Simulation summary

r²SCAN gives SrCu2GaAl (Imm2) a CIELAB lightness L* of 85, a colour parameter a* of 0.00, a color parameter b* of 6 and a chroma in the CIE L*a*b* colour space of 6.

r²SCAN gives Ba3Pd3Zn8 (Immm) a CIELAB lightness L* of 78, a colour parameter a* of 3, a color parameter b* of 4 and a chroma in the CIE L*a*b* colour space of 5.

r²SCAN gives ScZr2P3 (Pnma) a CIELAB lightness L* of 65, a colour parameter a* of -2, a color parameter b* of -4 and a chroma in the CIE L*a*b* colour space of 4.

r²SCAN gives CaIrGa (Pnma) a CIELAB lightness L* of 81, a colour parameter a* of -3, a color parameter b* of 4 and a chroma in the CIE L*a*b* colour space of 5.

r²SCAN gives Pt3Cu3Al2 (Pmmm) a CIELAB lightness L* of 81, a colour parameter a* of 2, a color parameter b* of 4 and a chroma in the CIE L*a*b* colour space of 5.

r²SCAN predicts that RhGa6 (C2/c) has a CIELAB lightness L* of 86, a colour parameter a* of 0.00, a color parameter b* of 1 and a chroma in the CIE L*a*b* colour space of 1.

r²SCAN gives Ti2V3C4 (C2/m) a CIELAB lightness L* of 75, a colour parameter a* of 2, a color parameter b* of 3 and a chroma in the CIE L*a*b* colour space of 4.

r2SCAN+rVV10 predicts that germanium telluride (P3m1) has a CIELAB lightness L* of 68, a colour parameter a* of 1, a color parameter b* of -6 and a chroma in the CIE L*a*b* colour space of 6.